Simulation summary

| crystal | space group | system | functional | remark | result | measured |
|---|---|---|---|---|---|---|
| orthorhombic Cs2O | Pnnm | - | DFT-r2SCAN | - | calculated max. energy gap near EF 1.347 eV; calculated E_LUMO − E_HOMO 1.347 eV | Cs2O (R-3m): band gap 2.0 eV (n-type) |
| Sc2Ti2O7 | C2/m | - | rigid-ion Morse (force field) | - | cell volume per atom 13.2 Å3/atom | - |
| FeB-type HfSi | Pnma | (100) surface, 13.6 Å film | DFT (LDA) | - | WF 3.14 eV | - |
| ZnTe | - | I incorporated on the Te sublattice, 1 of 16 replaced | DFT-PBE | - | lattice parameter along the a axis 6.227 Å; ⟨dNN⟩ (dopant site, 4-fold coordination) 2.920 Å; relative variation of the volume per atom 2.294 % | - |
| rhombohedral GaP | R-3m | neutral P on the Ga site, +0.75% biaxial (0001) strain, 28-atom supercell, P-rich conditions | DFT-PBE | - | formation energy 1.58 eV | - |
| cinnabar-type CdTe(10-10) slab | P3_221 | slab thickness = 13.3 Å | DFT-PBEsol | doubtful: it includes the strain energy of another functional's geometry | specific surface energy 0.59 J/m² | - |
| MgAl | R-3m | (11-20) surface, 9.2 Å film | DFT-r2SCAN | - | WF 3.55 eV | - |
| monoclinic AgAl4(100) slab | C2/m | slab thickness = 8.2 Å | DFT-PBEsol | - | average distance from each atom to its closest neighbor 2.734 Å; slab thickness d between the centres of the outermost atoms 7.080 Å; minimum nearest-neighbour distance 2.723 Å | - |
| rhombohedral CrFeBr6 | R3 | - | rev-vdW-DF2 | not the ground state | formation energy per atom -0.84 eV per atom | - |
| orthorhombic Ca2Mg2HfScGe4 | Amm2 | - | DFT-PBEsol | - | electronic DOS in a window of about ±0.4 eV centered on the Fermi energy 0.368 states/eV per atom; formation energy referenced to the Cmmm phases of CaMgHfGe2 and CaMgScGe2 -4.669 meV atom⁻¹ | - |
| cubic ordered Sr0.5Ca0.5Cd | Fm-3m | - | DFT-PBE | - | formation energy referenced to the Pm-3m phases of SrCd and CaCd 9.493 meV atom⁻¹; Poisson's ratio (Hill) 0.262; longitudinal wave velocity of the polycrystalline aggregate 3.220 km s⁻¹; transverse elastic wave velocity in the polycrystal 1.830 km s⁻¹; ΘD (elastic) 192.6 K | - |
| cubic ordered Sc0.25Al0.75N | Pm-3m | neutral N vacancy (next to 6 Al), 32-site supercell, all Δμ = 0 relative to the elemental phases | SevenNet-l3i5 (machine-learned potential) | - | formation energy 4.87 eV | - |
| ScLaBiFeO6 | R3 | - | DFT-HSE06 | not the ground state | calculated energy band gap 3.37 eV | - |
| fluorite-type CoSi2 | Fm-3m | (111) surface, 15.3 Å film | DFT-PBEsol | doubtful: it includes the strain energy of another functional's geometry | specific surface energy 1.72 J/m² | - |
| orthorhombic ordered Ta0.5Nb0.5N(100) slab | Imm2 | slab thickness = 8.8 Å | DFT-PBEsol | - | electronic DOS in a window of about ±0.2 eV centered on the Fermi energy 0.529 states/eV per atom | - |
| hexagonal TiMoSe4 | P-6m2 | Ta incorporated on the Mo sublattice, 1 of 4 replaced | optB88-vdW | - | electronic DOS in a window of about ±0.4 eV centered on the Fermi energy 0.443 states/eV per atom | - |
| MnP-type PdGe(010) slab | Pnma | slab thickness = 3.6 Å | PET-MAD-S 1.6 (machine-learned potential) | - | specific surface energy 0.92 J/m² | - |
| scheelite-type CaMoO4(001) slab | - | slab thickness = 8.7 Å | DFT-PBEsol | - | electron affinity 4.24 eV | - |
| monoclinic ordered Au2PbAs0.5PSb0.5 | Cm | - | TPSS | doubtful: it includes the strain energy of another functional's geometry | formation energy referenced to the Cm phases of Au4Pb2P3Sb and Au4Pb2As3Sb -0.690 meV atom⁻¹ | - |
| skippenite (Bi2Se2Te) | - | free-standing 2D crystal, 3L | PBE+D3(BJ) | - | electron affinity 4.80 eV | - |
| Ta2AsP | Imm2 | (100) surface, 10.1 Å film | DFT-PBEsol | - | WF 4.73 eV | - |
| B2 CsCl | - | - | DFT-r2SCAN | - | average high-frequency dielectric constant 2.701; n∞ (orientational average) 1.644; signed birefringence (nε − nω) 0.000 | electronic permittivity 2.6 (square of refractive index), refractive index 1.64 (at 589.3 nm) |
| Na4SiGeS5O | Cm | - | PBEsol0 | - | calculated energy band gap 3.95 eV | - |
| ScSbSeTe2 | - | sheet | HSEsol | doubtful | electron affinity 4.21 eV | - |